DFT results

rev-vdW-DF2 gives Au3GeS4 (I-42m, No. 121) a near-Fermi-level density of states (DOS, window half-width ≈ 0.2 eV) of 0.581 states/eV per atom.
DFT (r2SCAN) predicts that VNbCN (R-3m, No. 166) has a near-Fermi-level density of states (DOS, window half-width ≈ 0.2 eV) of 0.417 states/eV per atom.
DFT-LDA predicts that BaRuIrGe2 (I-4m2, No. 119) has a near-Fermi-level density of states (DOS, window half-width ≈ 0.2 eV) of 0.370 states/eV per atom.
HSE12 gives CaAuInGa (C2/m, No. 12) (at 3 GPa) a near-Fermi-level density of states (DOS, window half-width ≈ 0.2 eV) of 0.222 states/eV per atom.